Simulation summary

ω-Ti (P = 12 GPa) was studied in PBEsol, where its resistivity times mean free path, ρλ (in the basal plane) equals 10.94 10⁻¹⁶ Ω m² and its resistivity times mean free path, ρλ (along c) equals 11.93 10⁻¹⁶ Ω m².
Within WC, Li3Au [Fm-3m] (+3% uniaxial strain along [001]) is found to have a density of states within about 0.2 eV of the Fermi level of 0.326 states/eV per atom and a mean Fermi velocity of 7.345 10⁵ m/s.